Q: What does r2SCAN+D3(BJ) give for WMoS₃Se (space group P3m1) (ε_biax = +2.4% in the (0001) plane)?
A: The out-of-plane strain normal to (0001) is -0.889 %.

Q: What does r2SCAN+D3(BJ) give for Hf₂ZrSe₄Te₂ (space group P3m1) (ε_biax = -1% in the (0001) plane)?
A: The out-of-plane strain normal to (0001) is 0.456 %.

Q: What does rev-vdW-DF2 give for PtGeSb2Te5 (space group P3m1) (+0.75% biaxial strain in the (0001) plane)?
A: The out-of-plane strain normal to (0001) is -1.044 %.

Task: estimate the r2SCAN result for Ru₄Pt (space group P3̄m1) (ε_biax = -3% in the (0001) plane).
Answer: out-of-plane strain normal to (0001) 2.128 %

Task: estimate the PBE result for LaFe₃Sn₂ (space group P6/mmm) (ε_biax = -0.8% in the (0001) plane).
Answer: out-of-plane strain normal to (0001) 0.356 %

Task: estimate the PBE result for ZnSiN₂ (space group R3m) (ε_biax = -2% in the (0001) plane).
Answer: out-of-plane strain normal to (0001) 0.964 %

Task: estimate the PBEsol result for Y₂Sc₃In₂N₇ (space group R3m) (ε_biax = +1% in the (0001) plane).
Answer: out-of-plane strain normal to (0001) -0.549 %

Q: What does PBE give for Ta₄NbC₅ (space group R3̄m) (ε_biax = -1.5% in the (0001) plane)?
A: The out-of-plane strain normal to (0001) is 1.119 %.

Task: estimate the PBE result for SnSi7C8 (space group R3m) (-0.5% biaxial strain in the (0001) plane).
Answer: out-of-plane strain normal to (0001) 0.108 %

Task: estimate the PBE+D3(BJ) result for Mo₃ReS₈ (space group P6̄m2) (ε_biax = +1.6% in the (0001) plane).
Answer: out-of-plane strain normal to (0001) -0.693 %

Q: What does PBE+D3(BJ) give for Ta₃NbS₇Se (space group P3m1) (ε_biax = -3% in the (0001) plane)?
A: The out-of-plane strain normal to (0001) is 1.121 %.

Task: estimate the PBEsol result for Al₅PAs₄ (space group R3m) (ε_biax = -1% in the (0001) plane).
Answer: out-of-plane strain normal to (0001) 0.553 %

Q: What does LDA give for Cr3Co3Ir2 (space group P-6m2) (+0.8% biaxial strain in the (0001) plane)?
A: The out-of-plane strain normal to (0001) is -0.505 %.

Q: What does PBEsol give for Li2TaNbO6 (space group R-3) (-1% biaxial strain in the (0001) plane)?
A: The out-of-plane strain normal to (0001) is 0.728 %.

Q: What does PBE give for In₈N₅P₃ (space group P3m1) (ε_biax = +1.5% in the (0001) plane)?
A: The out-of-plane strain normal to (0001) is -1.132 %.

Q: What does PBE give for wurtzite GaN (space group P6₃mc) (ε_biax = +2.4% in the (0001) plane)?
A: The out-of-plane strain normal to (0001) is -1.041 %.